Simulation summary

1. Ru-Cu compound RuCu5 (C2/m), (100) face, thickness t = 15.4 Å: DFT-r2SCAN surface energy γ 1.82 J/m²
2. Ga3AlP2NAs (Pm): PET-OMAD-S (machine-learned potential) average volume per atom 18.2 Å^3/atom